Simulation summary

| compound | space group | system | theory | remark | result |
|---|---|---|---|---|---|
| diamond cubic Si | Fd-3m | interstitial H next to interstitial O, charge -1, atom: O with 2 Si at 1.60 to 1.68 Å, part of the defect | r2SCAN ΔSCF | such values missed their lab check; one k-point can split like atoms by about 0.3 eV | ΔE$_{B}$(O 1s) relative to O_i (q = 0) -0.99 eV; initial-state contribution to the O 1s core-level shift relative to interstitial O in charge state 0 -0.79 eV; final-state contribution to the O 1s core-level shift relative to interstitial O in charge state 0 -0.20 eV |
| quartz (silicon(IV) oxide) | P3$_{2}$21 | defect pair of hafnium at the silicon position and interstitial fluorine, charge -1, atom: O with 1 Si at 1.58 Å and 1 Hf at 1.97 Å, 2.0 Å from the defect | HSE06 ΔSCF on r2SCAN geometries | such values missed their lab check | O 1s BE shift vs. pristine crystal -2.53 eV |
| monoclinic hafnium(IV) oxide | P2$_{1}$/c | rhodium at the hafnium position, charge -3, atom: O with 2 Hf at 2.01 to 2.10 Å and 1 Rh at 2.10 Å, 2.1 Å from the defect | r2SCAN ΔSCF | such values missed their lab check | O 1s binding energy shift with respect to the corresponding site in the pristine bulk -0.92 eV; ΔE$_{B}$(O 1s) relative to the perfect-crystal O site average -1.17 eV; O 1s initial-state CLS vs. the equivalent site in defect-free bulk -0.64 eV; final-state contribution to the O 1s core-level shift relative to the same site in the perfect crystal -0.28 eV |
| rutile titanium(IV) oxide | P4$_{2}$/mnm | hafnium at the titanium position, charge 0, atom: O with 2 Ti at 1.94 to 1.95 Å and 1 Hf at 2.05 Å, 2.1 Å from the defect | r2SCAN ΔSCF | such values missed their lab check | O 1s BE shift vs. pristine crystal 0.04 eV; initial-state term of ΔE$_{B}$(O 1s) (defective minus perfect crystal) -0.15 eV; final-state contribution to the O 1s core-level shift relative to the perfect crystal 0.19 eV |
| clean NiAl(110) surface | - | O atom (bonded to Mo, and to Al of the surface) of intact adsorbed MoOCl4, adsorbed at a surface density of 1.08 × 10¹⁴ per cm² | r2SCAN ΔSCF on r2SCAN+rVV10 geometries | not checked against measurements; may be in another magnetic state; at best metastable, as a reacted form is lower | O 1s core-electron binding energy shift (ΔCEBE) relative to O bound to Mo in an isolated MoOCl$_{4}$ molecule once the adsorbate-free substrate's work function is added -4.88 eV; initial-state part of BE(O 1s) + Φ(adsorbate-free surface) − BE(1s of Mo-bonded O in MoOCl$_{4}$ gas) -1.51 eV; O 1s final-state shift (screening part only) vs. Mo-bonded O in MoOCl$_{4}$(g), after adding the adsorbate-free surface work function -3.37 eV |
| adsorbate-free W(110) | - | O atom (bonded to H and C, and to W of the surface) of intact adsorbed HCOOH, adsorbed at a surface density of 0.88 × 10¹⁴ per cm² | PBEsol ΔSCF on r2SCAN+rVV10 geometries | not checked against measurements | O 1s BE shift (adsorbate-free surface WF added, ref. O bound to H and C in HCOOH gas) -2.39 eV |
| a-InGaZnO$_{4}$ (cooling rate 270 K/ps) | - | O atom (neighbours Ga at 1.83 Å (which has 4 O), In at 2.10 Å (4 O), In at 2.19 Å (4 O); 2.53 Å from the defect) at interstitial H (charge -1; as H on metal; nearest metals Ga at 1.7 Å, In at 2.0 Å, In at 2.7 Å, Ga at 3.1 Å and Ga at 3.1 Å) | r2SCAN ΔSCF | not checked against measurements; a learned potential made the glass; usually not the lowest form at this charge; without the cell's charged background, about 0.2 eV higher per unit of positive charge | O 1s chemical shift in binding energy, referenced to the average of all O sites in the defect-free film 0.04 eV |
| hydroxylated hexagonal La2O3(0001), with 10.0 OH per nm² | - | surface O atom (bonded to H and 3 La; 0.3 Å below the surface's top heavy atom; one of 10 alike) | HSE06 ΔSCF on r2SCAN+rVV10 geometries | its lab check passed, but had no case like this; one of several forms of this termination; the surface is metastable, as it has a lower form; the substrate's O line converged slowly; a little less sure, as it converged slowly | O 1s CLS relative to the substrate component 2.62 eV |
| nitrided SiO$_{2}$/4H-SiC (polar faces) | - | O atom (bonded to 2 Si at 1.63 to 1.64 Å with an angle of 155°; 2.6 Å from the defect's centre; 5.4 Å into the amorphous SiO2 from the interface at the Si face (0001) of 4H-SiC) at an O vacancy (charge 0; 4.6 Å into the amorphous SiO2 from the interface at the Si face (0001) of 4H-SiC) in a stack | PBEsol ΔSCF on HSE06 geometries | atoms' shifts narrowly missed their lab check; one small model of the interface | O 1s CLS vs. the same atom with the defect absent -0.28 eV; O 1s binding-energy shift excluding final-state screening, vs. the same atom with no defect -0.04 eV; O 1s ΔBE, final-state part (with defect minus without, same atom) -0.24 eV |
| m-zirconium(IV) oxide | - | lead at the zirconium position, charge -2, atom: O with 2 Zr at 1.96 to 2.08 Å and 1 Pb at 2.29 Å, 2.3 Å from the defect | HSE06 ΔSCF on r2SCAN geometries | such values missed their lab check | O 1s binding energy shift with respect to the corresponding site in the pristine bulk -0.87 eV; ΔE$_{B}$(O 1s) relative to the perfect-crystal O site average -1.12 eV |
| amorphous In-Ga-O with In:Ga = 1:2 | - | O atom (neighbours Ga at 1.85 Å (which has 4 O), Ga at 1.98 Å (5 O), In at 2.13 Å (5 O); 3.13 Å from the defect) at an O vacancy (charge 0; the missing O was bonded to 4 In; nearest metals In at 1.9 Å, In at 2.1 Å, In at 2.2 Å, Ga at 3.3 Å and In at 3.6 Å) | HSE06 ΔSCF on r2SCAN geometries | not checked against measurements; a learned potential made the glass | O 1s chemical shift in binding energy, referenced to the average of all O sites in the defect-free film -0.26 eV |
| amorphous Al$_{2}$O$_{3}$ capped with amorphous HfO$_{2}$ | - | O atom (bonded to 1 Al at 1.83 Å and 2 Hf at 2.09 to 2.13 Å; 2.8 Å from the defect's centre; 1.7 Å into the amorphous HfO2 from the interface) at an O vacancy (charge 0; 3.1 Å into the amorphous HfO2 from the interface) in a stack | PBEsol ΔSCF on HSE06 geometries | atoms' shifts narrowly missed their lab check; one small model of the interface | O 1s core-electron binding energy shift (ΔCEBE), zeroed at the interior average of the amorphous HfO$_{2}$ film without the defect 0.51 eV; initial-state contribution to the O 1s core-level shift relative to the mean line position inside defect-free amorphous HfO$_{2}$ 0.26 eV; O 1s final-state shift, referenced to the mean peak position in the interior of the pristine amorphous HfO$_{2}$ 0.25 eV |
| amorphous 1:4:1 indium-gallium-zinc oxide | - | O atom (of a hydroxyl; neighbours Ga at 1.97 Å (which has 5 O), Ga at 2.03 Å (5 O); H at 0.976 Å; 0.98 Å from the defect) at interstitial H (charge +1; as a hydroxyl; nearest metals Ga at 2.5 Å, Ga at 2.5 Å, Ga at 2.7 Å, Ga at 2.7 Å and Ga at 2.8 Å) | LAK ΔSCF on r2SCAN geometries | a learned potential made the glass; without the cell's charged background, about 0.2 eV higher per unit of positive charge | O 1s chemical shift in binding energy, referenced to the average of all O sites in the defect-free film 1.65 eV |
| SiO$_{2}$/Si(001) structure after nitridation | - | O atom (bonded to 2 Si at 1.60 to 1.68 Å with an angle of 154°; 2.5 Å from the defect's centre; 0.3 Å into the amorphous SiO2 from the interface) at a regular Si-Si bond with added F (charge -1; 1.2 Å into the Si from the interface) in a stack | PBEsol ΔSCF on HSE06 geometries | atoms' shifts narrowly missed their lab check; one small model of the interface; atoms move off their sites | O 1s core-electron binding energy shift (ΔCEBE), zeroed at the interior average of the amorphous SiO$_{2}$ film without the defect -1.45 eV; initial-state contribution to the O 1s core-level shift relative to the mean line position inside defect-free amorphous SiO$_{2}$ -0.44 eV; O 1s final-state shift, referenced to the mean peak position in the interior of the pristine amorphous SiO$_{2}$ -1.01 eV |
| amorphous Al2O3 on amorphous Si3N4 | - | O atom (bonded to 1 Si at 1.77 Å and 3 Al at 1.94 to 2.21 Å; 1.6 Å into the amorphous Al2O3 from the interface) in a stack | r2SCAN ΔSCF on HSE06 geometries | atoms' shifts narrowly missed their lab check; one small model of the interface | O 1s core-level shift with respect to the mean binding energy in the a-Al$_{2}$O$_{3}$ interior 0.71 eV |
| Si$_{4}$O$_{5}$N$_{2}$/Si(001) interface | - | O atom (bonded to 2 Si at 1.61 to 1.65 Å with an angle of 140°; 3.2 Å from the defect's centre; 0.5 Å into the amorphous Si4O5N2 from the interface) at interstitial H (charge -1; 0.7 Å into the Si from the interface) in a stack | HSE06 ΔSCF | atoms' shifts narrowly missed their lab check; one small model of the interface | O 1s core-electron binding energy shift (ΔCEBE), zeroed at the interior average of the amorphous Si$_{4}$O$_{5}$N$_{2}$ film without the defect -1.17 eV |